DFT results

CdHg3Te4 (P-4m2) by PET-OMat-S (machine-learned potential) → lowest zone-centre optic mode frequency (negative when imaginary) 25.79 cm-1
rhombohedral BaO3Ti, +1.6% biaxial strain in the (10-10) plane by CHGNet 0.3.0+D3(BJ) (machine-learned potential) → lowest zone-centre optic mode frequency (negative when imaginary) 139.4 cm-1
In2MoO6 (P42/mnm) by r2SCAN meta-GGA → lowest zone-centre optic mode frequency (negative when imaginary) 62.75 cm-1
HfS2Se2Sn (P3m1), +1.5% biaxial strain in the (0001) plane by PBE+D3(BJ) → lowest zone-centre optic mode frequency (negative when imaginary) 24.08 cm-1
half-Heusler BiCoZr, -0.75% uniaxial strain along [110] by DFT (PBEsol) → lowest zone-centre optic mode frequency (negative when imaginary) 178.1 cm-1, direction-averaged optical dielectric constant 20.06, isotropically averaged refractive index n(λ → ∞) 4.479
2H-LiNbS2 by vdW-DF → lowest zone-centre optic mode frequency (negative when imaginary) 59.70 cm-1
trigonal Te, +1.5% shear strain between [1-100] and [0001] by PET-OMAD-S+D3(BJ) (machine-learned potential) (remark: doubtful: it relaxed to a cell whose proportions differ from the given one's by over 8%) → lowest zone-centre optic mode frequency (negative when imaginary) 47.90 cm-1
As2B5InSb4 (P3m1) by PET-MAD-S 1.6 (machine-learned potential) → lowest zone-centre optic mode frequency (negative when imaginary) 37.23 cm-1
GeO7Sc2Si (Cm) by MACE-MPA-0 (machine-learned potential) → lowest zone-centre optic mode frequency (negative when imaginary) 91.77 cm-1
KLuO6Ti2 (Amm2) by MACE-MPA-0 (machine-learned potential) → lowest zone-centre optic mode frequency (negative when imaginary) 30.92 cm-1
IMgPZn (P3m1), +1.6% biaxial strain in the (0001) plane, other dimensions held by DFT (PBEsol) → lowest zone-centre optic mode frequency (negative when imaginary) 58.69 cm-1
Ni3PdPt4 (P4mm) by EAM (force field) → lowest zone-centre optic mode frequency (negative when imaginary) 88.05 cm-1